Computed values

With B2GP-PLYP-D3(BJ)//ωB97X-D3(BJ), we obtain for the gas-phase dissociative ionization e⁻ + AsOBr3 → AsOBr2 + Br⁺ + 2 e⁻ (remark: not checked against measurements) a 0 K thermochemical threshold energy of 14.00 eV.
With r2SCAN-D4//ωB97X-D3(BJ), we obtain for the gas-phase dissociative ionization e⁻ + TiCl2(OEt) → TiCl(OEt) + Cl⁺ + 2 e⁻ (remark: not checked against measurements) a 0 K thermochemical threshold energy of 17.92 eV.
With CCSD(T)//ωB97X-D3(BJ), we obtain for RhI(g) + e⁻ → Rh⁻(g) + I(g) (remark: not checked against measurements; includes a large, rough spin-orbit shift; an atom's spin-orbit lowering may be too small) a 0 K thermochemical threshold energy of 1.44 eV.
Calculations on the gas-phase dissociative ionization e⁻ + CuCp(N2) → Cu(N2)⁺ + Cp + 2 e⁻ with ωB97M-V//ωB97X-D3(BJ) (remark: not checked against measurements) yield a 0 K thermochemical threshold energy of 10.00 eV.
Calculations on the gas-phase reaction e + (ZnF2)2 → ZnF2 + ZnF2⁻ (dissociative attachment) with r2SCAN-D4//ωB97X-D3(BJ) (remark: not checked against measurements) yield a 0 K thermochemical threshold energy of 0.31 eV.
Calculations on the gas-phase ion-pair formation e⁻ + GeF(OH)2 → GeF(OH)⁺ + OH⁻ + e⁻ with ωB97M-V//ωB97X-D3(BJ) (remark: not checked against measurements) yield a 0 K thermochemical threshold energy of 10.77 eV.
Calculations on dissociative electron capture by gaseous ZrF2(OH) to give ZrF(OH)⁻ and atomic fluorine with r2SCAN-D4//ωB97X-D3(BJ) (remark: not checked against measurements) yield a 0 K thermochemical threshold energy of 6.27 eV.
With ωB97M-V//ωB97X-D3(BJ), we obtain for the gas-phase dissociative ionization e⁻ + W(vinyl)Cl5 → W(vinyl)Cl4⁺ + Cl + 2 e⁻ (remark: not checked against measurements) a 0 K thermochemical threshold energy of 10.02 eV.
Calculations on the gas-phase dissociative ionization e⁻ + Ti(NH2)(NMe2)2 → Ti(NH2)(NMe2)⁺ + NMe2 + 2 e⁻ with r2SCAN-D4//ωB97X-D3(BJ) (remark: not checked against measurements) yield a 0 K thermochemical threshold energy of 9.49 eV.
With PBE0-D3(BJ)//ωB97X-D3(BJ), we obtain for the gas-phase dissociative ionization e⁻ + InMe2(NiPr2) → InMe(NiPr2) + CH3⁺ + 2 e⁻ (remark: not checked against measurements) a 0 K thermochemical threshold energy of 12.61 eV.
With PBE0-D3(BJ)//ωB97X-D3(BJ), we obtain for the gas-phase dissociative electron attachment e⁻ + Zr(OMe)4(OH2) → Zr(OMe)3(OH2) + OCH3⁻ (remark: not checked against measurements) a 0 K thermochemical threshold energy of 3.27 eV.
Calculations on the gas-phase ion-pair formation e⁻ + Zn(SiMe3)2 → Zn(SiMe3)⁺ + SiMe3⁻ + e⁻ with r2SCAN-D4//ωB97X-D3(BJ) (remark: not checked against measurements) yield a 0 K thermochemical threshold energy of 7.88 eV.
With CCSD(T)//ωB97X-D3(BJ), we obtain for the dipolar dissociation (DD) channel e⁻ + WHCl → Cl⁻ + [WH]⁺ + e⁻ (gas phase) (remark: not checked against measurements) a 0 K thermochemical threshold energy of 8.75 eV.
Calculations on F⁻ production by DEA to gas-phase IrF2Cl with IrFCl as the neutral fragment with PBE0-D3(BJ)//ωB97X-D3(BJ) (remark: not checked against measurements) yield a 0 K thermochemical threshold energy of 0.11 eV.
With r2SCAN-D4//ωB97X-D3(BJ), we obtain for fragmentation of a free CdO molecule into Cd⁺ + O⁻ by inelastic electron scattering (remark: not checked against measurements; the neutral has a lower form) a 0 K thermochemical threshold energy of 8.45 eV.
Calculations on CoF2⁻ formation from gaseous CoF2(NH2) by electron-induced dipolar dissociation with loss of NH2⁺ with r2SCAN-D4//ωB97X-D3(BJ) (remark: not checked against measurements) yield a 0 K thermochemical threshold energy of 11.13 eV.